ordered In$_{0.25}$Al$_{0.75}$N (space group Cm, no. 8), Mn on the In site (Mn$_\text{In}$) by HSE => (2+/+) level relative to the valence band maximum 0.31 eV, (2+/+) level's depth below the conduction band minimum 3.19 eV, (+/0) level relative to the valence band maximum 1.03 eV, (+/0) level's depth below the conduction band minimum 2.47 eV, (0/−) level relative to the valence band maximum 2.09 eV, (0/−) level's depth below the conduction band minimum 1.41 eV